When Si-doped InP (F-43m, 3.1×10²⁰ cm⁻³, 1.56% of P sites substituted) (periodic array of neutral dopants, at the undoped r2SCAN+rVV10 lattice, no spin-orbit coupling) is calculated with LAK on r2SCAN geometries (remark: the same calculation in HSE06 missed its lab check), the optical band gap widening of the undoped host with the same number of holes in the rigid-band model is 0.209 eV, the plasma effective mass of holes (undoped host, rigid bands, same carrier density) is 0.537 mₑ and the unscreened plasma energy E_p for an equal density of holes in the frozen band structure of the undoped crystal is 0.887 eV.

We ran LAK on r2SCAN geometries on Te-doped GaAs (F-43m, 8.1×10²⁰ cm⁻³, 3.7% of As sites substituted) (periodic array of neutral dopants, at the undoped r2SCAN lattice, no spin-orbit coupling) (remark: the same calculation in HSE06 missed its lab check) and found that its Burstein–Moss shift ΔE_BM (undoped host, rigid bands, same electron concentration) is 0.661 eV, its optical effective mass of the undoped host in the rigid-band approximation at the same electron concentration is 0.217 mₑ and its rigid-band unscreened plasma energy of the pristine host at equal electron density is 2.27 eV.

When Si-doped GaAs (F-43m, 3.4×10²⁰ cm⁻³, 1.56% of Ga sites substituted) (periodic array of neutral dopants, at the undoped r2SCAN lattice, no spin-orbit coupling) is calculated with LAK on r2SCAN geometries (remark: the same calculation in HSE06 missed its lab check), the Burstein–Moss shift ΔE_BM (undoped host, rigid bands, same electron concentration) is 0.524 eV, the optical effective mass of the undoped host in the rigid-band approximation at the same electron concentration is 0.191 mₑ and the rigid-band unscreened plasma energy of the pristine host at equal electron density is 1.58 eV.

When In-doped Ge (Fd-3m, 3.4×10²⁰ cm⁻³, 0.781 at.% substitutional In) (periodic array of neutral dopants, at the undoped r2SCAN lattice, no spin-orbit coupling, conduction band edge taken at L) is calculated with TASK on r2SCAN geometries (remark: the same calculation in HSE06 missed its lab check), the optical band gap widening of the undoped host with the same number of holes in the rigid-band model is 0.450 eV, the plasma effective mass of holes (undoped host, rigid bands, same carrier density) is 0.249 mₑ and the unscreened plasma energy E_p for an equal density of holes in the frozen band structure of the undoped crystal is 1.38 eV.

We ran HSE06 on r2SCAN geometries on ZnO (P63mc) with Zr on 6.25% of the Zn sites (2.6×10²¹ cm⁻³) (periodic array of neutral dopants, at the undoped r2SCAN lattice, no spin-orbit coupling) (remark: this method missed its lab check) and found that its Burstein–Moss shift ΔE_BM (undoped host, rigid bands, same electron concentration) is 2.791 eV, its optical effective mass of the undoped host in the rigid-band approximation at the same electron concentration is 0.668 mₑ and its rigid-band unscreened plasma energy of the pristine host at equal electron density is 3.31 eV.

When Se-doped InAs (F-43m, 5.6×10²⁰ cm⁻³, 3.12% of As sites substituted) (periodic array of neutral dopants, at the undoped r2SCAN+rVV10 lattice, no spin-orbit coupling) is calculated with TASK on r2SCAN geometries (remark: the same calculation in HSE06 missed its lab check), the Burstein–Moss shift ΔE_BM (undoped host, rigid bands, same electron concentration) is 1.381 eV, the optical effective mass of the undoped host in the rigid-band approximation at the same electron concentration is 0.263 mₑ and the rigid-band unscreened plasma energy of the pristine host at equal electron density is 1.71 eV.

When H-doped ZnO (P63mc, 2.08% of O sites substituted, 8.8×10²⁰ cm⁻³) (periodic array of neutral dopants, at the undoped r2SCAN lattice, site symmetry 3m, no spin-orbit coupling) is calculated with HSE06 on r2SCAN geometries (remark: this method missed its lab check; another form is close in energy, and other methods may prefer it), the Burstein–Moss shift ΔE_BM (undoped host, rigid bands, same electron concentration) is 1.134 eV, the optical effective mass of the undoped host in the rigid-band approximation at the same electron concentration is 0.419 mₑ and the rigid-band unscreened plasma energy of the pristine host at equal electron density is 1.70 eV.

When In2O3:Ge (Ia-3, 6.25% of In sites, [Ge] = 1.9×10²¹ cm⁻³) (periodic array of neutral dopants, site beside 6 O, at the undoped r2SCAN lattice, site symmetry -3, no spin-orbit coupling) is calculated with r²SCAN (remark: the same calculation in HSE06 missed its lab check; another form is close in energy, and other methods may prefer it), the Burstein–Moss shift ΔE_BM (undoped host, rigid bands, same electron concentration) is 1.716 eV, the optical effective mass of the undoped host in the rigid-band approximation at the same electron concentration is 0.463 mₑ and the rigid-band unscreened plasma energy of the pristine host at equal electron density is 2.38 eV.

We ran TASK on r2SCAN geometries on Mg-doped GaN (P63mc, 6.25% of Ga sites substituted, 2.7×10²¹ cm⁻³) (periodic array of neutral dopants, at the undoped r2SCAN lattice, no spin-orbit coupling) (remark: the same calculation in HSE06 missed its lab check) and found that its optical band gap widening of the undoped host with the same number of holes in the rigid-band model is 0.491 eV, its plasma effective mass of holes (undoped host, rigid bands, same carrier density) is 1.38 mₑ and its unscreened plasma energy E_p for an equal density of holes in the frozen band structure of the undoped crystal is 1.65 eV.

When Se-doped GaAs (F-43m, 6.9×10²⁰ cm⁻³, 3.12% of As sites substituted) (periodic array of neutral dopants, at the undoped r2SCAN lattice, no spin-orbit coupling) is calculated with r²SCAN (remark: the same calculation in HSE06 missed its lab check; the sampled k-points may miss some valleys), the blue shift of the absorption edge of the undoped host at the same electron concentration in jellium is 0.791 eV, the m*_e,opt of the undoped host at matched carrier density with jellium compensation is 0.198 mₑ and the unscreened plasma energy E_p of the undoped host with an equal conduction-electron density on a uniform positive background is 2.19 eV.

We ran TASK on r2SCAN geometries on Si-substituted InAs (F-43m, As-site dopant fraction 6.25%, dopant concentration 1.1×10²¹ cm⁻³) (periodic array of neutral dopants, at the undoped r2SCAN+rVV10 lattice, no spin-orbit coupling) (remark: the same calculation in HSE06 missed its lab check) and found that its absorption-edge blueshift is 0.583 eV, its m*_h,opt is 0.468 mₑ and its ħω_p is 1.81 eV.

We ran r²SCAN on Be-doped InP (F-43m, 3.1×10²⁰ cm⁻³, 1.56% of In sites substituted) (periodic array of neutral dopants, at the undoped r2SCAN+rVV10 lattice, no spin-orbit coupling) (remark: the same calculation in HSE06 missed its lab check) and found that its optical band gap widening of the undoped host with the same number of holes in the rigid-band model is 0.214 eV, its plasma effective mass of holes (undoped host, rigid bands, same carrier density) is 0.496 mₑ and its unscreened plasma energy E_p for an equal density of holes in the frozen band structure of the undoped crystal is 0.923 eV.

When Al-doped Ge (Fd-3m, 2.0×10²⁰ cm⁻³, 0.463 at.% substitutional Al) (periodic array of neutral dopants, at the undoped r2SCAN lattice, no spin-orbit coupling, conduction band edge taken at L) is calculated with r²SCAN (remark: the same calculation in HSE06 missed its lab check), the absorption-edge blueshift is 0.340 eV, the m*_h,opt is 0.261 mₑ and the ħω_p is 1.03 eV.

When In2O3:H (Ia-3, 4.17% of O sites, [H] = 1.9×10²¹ cm⁻³) (periodic array of neutral dopants, at the undoped r2SCAN lattice, no spin-orbit coupling) is calculated with r²SCAN (remark: the same calculation in HSE06 missed its lab check), the Burstein–Moss shift ΔE_BM (undoped host, rigid bands, same electron concentration) is 1.716 eV, the optical effective mass of the undoped host in the rigid-band approximation at the same electron concentration is 0.463 mₑ and the rigid-band unscreened plasma energy of the pristine host at equal electron density is 2.38 eV.

We ran r²SCAN on In-site-doped InGaZnO4 (R3m, Ta/(Ta + In) = 6.25 at.%, N_Ta = 7.7×10²⁰ cm⁻³) (crystal with Ga and Zn in separate layers, periodic array of neutral dopants, at the undoped r2SCAN lattice, no spin-orbit coupling) (remark: the same calculation in HSE06 missed its lab check) and found that its Burstein–Moss shift ΔE_BM (undoped host, rigid bands, same electron concentration) is 1.439 eV, its optical effective mass of the undoped host in the rigid-band approximation at the same electron concentration is 0.498 mₑ and its rigid-band unscreened plasma energy of the pristine host at equal electron density is 2.06 eV.

We ran LAK on r2SCAN geometries on In-site-doped InGaZnO4 (R3m, Sn/(Sn + In) = 6.25 at.%, N_Sn = 7.7×10²⁰ cm⁻³) (crystal with Ga and Zn in separate layers, periodic array of neutral dopants, at the undoped r2SCAN lattice, no spin-orbit coupling) (remark: the same calculation in HSE06 missed its lab check) and found that its Burstein–Moss shift ΔE_BM (undoped host, rigid bands, same electron concentration) is 0.979 eV, its optical effective mass of the undoped host in the rigid-band approximation at the same electron concentration is 0.394 mₑ and its rigid-band unscreened plasma energy of the pristine host at equal electron density is 1.64 eV.

We ran LAK on r2SCAN geometries on rhombohedral InGaZnO4 (R3m) with Al substituting for 11.1% of the Zn (1.4×10²¹ dopants per cm³) (crystal with Ga and Zn in separate layers, periodic array of neutral dopants, at the undoped r2SCAN lattice, no spin-orbit coupling) (remark: the same calculation in HSE06 missed its lab check) and found that its Burstein–Moss shift ΔE_BM (undoped host, rigid bands, same electron concentration) is 1.323 eV, its optical effective mass of the undoped host in the rigid-band approximation at the same electron concentration is 0.466 mₑ and its rigid-band unscreened plasma energy of the pristine host at equal electron density is 2.01 eV.

When Al-doped Ge (Fd-3m, 6.8×10²⁰ cm⁻³, 1.56 at.% substitutional Al) (periodic array of neutral dopants, at the undoped r2SCAN lattice, no spin-orbit coupling, conduction band edge taken at L) is calculated with TASK on r2SCAN geometries (remark: the same calculation in HSE06 missed its lab check), the increase in the absorption threshold energy on adding the same number of holes to the undoped host in jellium is 0.678 eV, the hole optical mass in the jellium-doped pure host at equal carrier density is 0.268 mₑ and the unscreened plasma frequency ħω_p (undoped host, same hole density, compensating jellium) is 1.87 eV.

When Mg-doped GaN (P63mc, 1.39% of Ga sites substituted, 6.1×10²⁰ cm⁻³) (periodic array of neutral dopants, at the undoped r2SCAN lattice, no spin-orbit coupling) is calculated with TASK on r2SCAN geometries (remark: the same calculation in HSE06 missed its lab check), the absorption-edge blueshift is 0.168 eV, the m*_h,opt is 1.54 mₑ and the ħω_p is 0.739 eV.

We ran r²SCAN on substitutional Ge_(1−x)In_x (Fd-3m, x = 3.12%, [In] = 1.4×10²¹ cm⁻³) (periodic array of neutral dopants, at the undoped r2SCAN lattice, no spin-orbit coupling, conduction band edge taken at L) (remark: the same calculation in HSE06 missed its lab check) and found that its increase in the absorption threshold energy on adding the same number of holes to the undoped host in jellium is 0.935 eV, its hole optical mass in the jellium-doped pure host at equal carrier density is 0.318 mₑ and its unscreened plasma frequency ħω_p (undoped host, same hole density, compensating jellium) is 2.43 eV.

When Si-doped InAs (F-43m, 6.6×10²⁰ cm⁻³, 3.7% of As sites substituted) (periodic array of neutral dopants, at the undoped r2SCAN+rVV10 lattice, no spin-orbit coupling) is calculated with TASK on r2SCAN geometries (remark: the same calculation in HSE06 missed its lab check), the optical band gap widening of the undoped host with the same number of holes in the rigid-band model is 0.403 eV, the plasma effective mass of holes (undoped host, rigid bands, same carrier density) is 0.464 mₑ and the unscreened plasma energy E_p for an equal density of holes in the frozen band structure of the undoped crystal is 1.40 eV.

We ran LAK on r2SCAN geometries on Tl-doped Ge (Fd-3m, 6.8×10²⁰ cm⁻³, 1.56 at.% substitutional Tl) (periodic array of neutral dopants, at the undoped r2SCAN lattice, no spin-orbit coupling, conduction band edge taken at L) (remark: the same calculation in HSE06 missed its lab check) and found that its absorption-edge blueshift is 0.432 eV, its m*_h,opt is 0.299 mₑ and its ħω_p is 1.77 eV.

When C-substituted GaAs (F-43m, As-site dopant fraction 6.25%, dopant concentration 1.4×10²¹ cm⁻³) (periodic array of neutral dopants, at the undoped r2SCAN lattice, no spin-orbit coupling) is calculated with r²SCAN (remark: the same calculation in HSE06 missed its lab check), the absorption-edge blueshift is 0.379 eV, the m*_h,opt is 0.455 mₑ and the ħω_p is 2.04 eV.

We ran LAK on r2SCAN geometries on Al-doped ZnO (P63mc, 2.78% of Zn sites substituted, 1.2×10²¹ cm⁻³) (periodic array of neutral dopants, at the undoped r2SCAN lattice, no spin-orbit coupling) (remark: the same calculation in HSE06 missed its lab check) and found that its Burstein–Moss shift ΔE_BM (undoped host, rigid bands, same electron concentration) is 1.319 eV, its optical effective mass of the undoped host in the rigid-band approximation at the same electron concentration is 0.469 mₑ and its rigid-band unscreened plasma energy of the pristine host at equal electron density is 1.86 eV.